## CaYAsS (space group R3m)
r²SCAN with spin–orbit coupling results
spin splitting ΔE_VB: 0.00 meV
CB spin splitting: 0.00 meV
conduction-band spin-splitting coefficient α: 0.11 eV Å

## FeNi6Au (space group P4/mmm, no. 123)
r2SCAN results
theoretical band gap with SOC: 0.00 eV